At the r2SCAN+rVV10 level, Be/Ge co-substituted wurtzite GaN with cation-site fractions of 16.7% Be and 16.7% Ge (fully relaxed, single Ga$_{32}$Be$_{8}$Ge$_{8}$N$_{48}$ SQS) (remark: not checked against measurements) shows a static dielectric constant perpendicular to c at fixed strain of 9.94 and a low-frequency dielectric constant for E ∥ c, clamped cell of 10.94.